DFT results

Calculations on NbW3Se8 (Pmm2) (-2% biaxial strain in the (010) plane) with LDA yield an elastic strain energy of 12.55 meV/atom and a ⟨σ∥⟩ (tension positive) of -5.247 GPa.
Calculations on YNbO4 (P21) (+1.5% uniaxial strain along [001]) with MACE-MPA-0 (machine-learned potential) yield an elastic strain energy of 1.730 meV/atom and a uniaxial stress (+ tensile, − compressive) of 2.979 GPa.
With MACE-MPA-0 (machine-learned potential), we obtain for Ni2Pd3CoFe2 (Pmmm) (+3% (100) biaxial strain, out-of-plane dimension fixed) an elastic strain energy of 26.06 meV/atom and a ⟨σ∥⟩ (tension positive) of 9.884 GPa.
Calculations on beta-Si3N4 (P63/m) (-2.4% biaxial strain in the (10-10) plane) with MACE-MPA-0 (machine-learned potential) yield an elastic strain energy of 19.02 meV/atom and a ⟨σ∥⟩ (tension positive) of -12.39 GPa.
With GFN1-xTB (tight binding), we obtain for ordered CoNiGe0.5Si1.5 (Pm) (+1% [001] uniaxial strain) an elastic strain energy of 0.371 meV/atom and a uniaxial stress (+ tensile, − compressive) of 1.038 GPa.
Calculations on ordered PbZr0.5Ti0.5O3 (P4mm) ((110)-plane biaxial strain: -2.4%) with PET-MAD-S 1.6+D3(BJ) (machine-learned potential) yield an elastic strain energy of 10.93 meV/atom and a ⟨σ∥⟩ (tension positive) of -5.868 GPa.
With PET-MAD-S 1.6 (machine-learned potential), we obtain for a sheet of CuSnO2 (-1.5% biaxial strain in its plane) an elastic strain energy of 5.968 meV/atom and an average in-plane stress (tensile positive) of -1.821 N/m.
With PBEsol, we obtain for ordered Cd0.5Zn0.5O (P3m1) ((0001)-plane biaxial strain: -1%) an elastic strain energy of 1.327 meV/atom and a ⟨σ∥⟩ (tension positive) of -1.388 GPa.
With PBEsol, we obtain for GaAl3As4 (Amm2) (+1.2% biaxial strain in the (100) plane) an elastic strain energy of 2.953 meV/atom and a ⟨σ∥⟩ (tension positive) of 1.750 GPa.
With PBE+D3(BJ), we obtain for a two-dimensional (2D) nanosheet of AsSbSTe2 (biaxially strained in plane by +1.5%) an elastic strain energy of 4.116 meV/atom and an average in-plane stress (tensile positive) of 1.338 N/m.
With PBEsol, we obtain for ZB indium monophosphide (+0.8% [001] uniaxial strain) an elastic strain energy of 0.291 meV/atom and a uniaxial stress (+ tensile, − compressive) of 0.463 GPa.
With PBE, we obtain for AlGa2As2Sb (Cm) (-1.5% [001] uniaxial strain) an elastic strain energy of 1.298 meV/atom and a uniaxial stress (+ tensile, − compressive) of -0.977 GPa.
With GFN1-xTB (tight binding), we obtain for Pb6SeTe5 (P-3m1) (-2% uniaxial strain along [11-20]) an elastic strain energy of 1.961 meV/atom and a uniaxial stress (+ tensile, − compressive) of -1.045 GPa.
With PET-MAD-S 1.6 (machine-learned potential), we obtain for NbAlB4 (Pmmm) (+1.2% biaxial strain in the (100) plane) an elastic strain energy of 3.576 meV/atom and a ⟨σ∥⟩ (tension positive) of 5.383 GPa.
Calculations on ordered Hg0.25Zn0.75S0.5Se0.5 (Amm2) ((010)-plane biaxial strain: -1%) with MACE-MPA-0+D3(BJ) (machine-learned potential) yield an elastic strain energy of 1.523 meV/atom and a ⟨σ∥⟩ (tension positive) of -1.078 GPa.
Calculations on orthorhombic LaScO3 (Pnma) (-2.4% biaxial strain in the (001) plane) with PBE yield an elastic strain energy of 13.31 meV/atom and a ⟨σ∥⟩ (tension positive) of -6.618 GPa.
Calculations on Ga2Al3YN6 (P3m1) ((0001)-plane biaxial strain: -3.6%) with PBEsol yield an elastic strain energy of 46.41 meV/atom and a ⟨σ∥⟩ (tension positive) of -22.61 GPa.
With r2SCAN+D3(BJ), we obtain for tetraphosphorus pentasulfide (P2_1/m) (under +5.4% shear between [100] and [010]) an elastic strain energy of 2.157 meV/atom and a σ_shear of 0.553 GPa.
Calculations on BiSbS3 (C2) (+3% (001) biaxial strain, out-of-plane dimension fixed) with CHGNet 0.3.0 (machine-learned potential) yield an elastic strain energy of 3.546 meV/atom and a ⟨σ∥⟩ (tension positive) of 0.546 GPa.
Calculations on h-boron nitride (P6_3/mmc) (-2.4% strain along [1-100], no Poisson relaxation) with rev-vdW-DF2 yield an elastic strain energy of 14.90 meV/atom and a uniaxial stress (+ tensile, − compressive) of -22.38 GPa.
With PET-OMat-S (machine-learned potential), we obtain for tungstia (P-42_1m) ((001)-plane biaxial strain: +1%) (remark: doubtful) an elastic strain energy of 4.372 meV/atom and a ⟨σ∥⟩ (tension positive) of 4.184 GPa.
Calculations on A15 trivanadium silicide (Pm-3n) ((001)-plane biaxial strain: +3%) with PET-OMat-S (machine-learned potential) yield an elastic strain energy of 16.09 meV/atom and a ⟨σ∥⟩ (tension positive) of 7.051 GPa.
Calculations on rhombohedral germanium(II) telluride (+1% [11-20] uniaxial strain) with LDA yield an elastic strain energy of 0.642 meV/atom and a uniaxial stress (+ tensile, − compressive) of 0.798 GPa.
Calculations on nickelous oxide (R-3m) (+2.4% strain along [0001], no Poisson relaxation) with MACE-MPA-0 (machine-learned potential) yield an elastic strain energy of 6.361 meV/atom and a uniaxial stress (+ tensile, − compressive) of 8.960 GPa.